ordered GeS0.25Te0.75 in Pm, +1% uniaxial strain along [001] by rev-vdW-DF2 => maximum first-shell bond length around sulfur 2.585 Å, average Poisson strain -0.042 %
Bi2GeS2Te2 in Imm2 by PBE => maximum first-shell bond length around sulfur 3.159 Å
ordered GeS0.125Se0.875 in Cm, +1.6% biaxial strain in the (001) plane by rev-vdW-DF2 => maximum first-shell bond length around sulfur 2.497 Å, relative change in the (001) interplanar spacing -0.620 %
HfO4S4W3 in Cmmm, +1.5% biaxial strain in the (001) plane by PBE => maximum first-shell bond length around sulfur 2.483 Å, relative change in the (001) interplanar spacing -1.169 %
FeLiS2 in C2/m, -1.5% biaxial strain in the (001) plane by PBEsol => maximum first-shell bond length around sulfur 2.528 Å, relative change in the (001) interplanar spacing 1.382 %
Hf2S6Zr in C2/m, -1.5% biaxial strain in the (001) plane by PBE+D3(BJ) => maximum first-shell bond length around sulfur 2.561 Å, relative change in the (001) interplanar spacing 0.742 %
Ru2S2SeSn in Pc, +1% uniaxial strain along [010] by PBEsol => maximum first-shell bond length around sulfur 2.545 Å, average Poisson strain -0.251 %
HfSnS3Se in Cm, +2% biaxial strain in the (001) plane by PBE+D3(BJ) => maximum first-shell bond length around sulfur 2.655 Å, relative change in the (001) interplanar spacing -1.072 %
ordered CdS0.75Se0.25 in Cm, -4.5% biaxial strain in the (001) plane by PBE => maximum first-shell bond length around sulfur 2.572 Å, relative change in the (001) interplanar spacing 5.015 %
SSn in Pnma, +3% biaxial strain in the (100) plane by PBEsol => maximum first-shell bond length around sulfur 2.684 Å, relative change in the (100) interplanar spacing -2.013 %
Cd7S3Se2Te2 in Imm2, -0.5% biaxial strain in the (010) plane by PBE => maximum first-shell bond length around sulfur 2.608 Å, relative change in the (010) interplanar spacing 0.459 %
La4O2S2Se3 in Amm2 by PBE => maximum first-shell bond length around sulfur 2.762 Å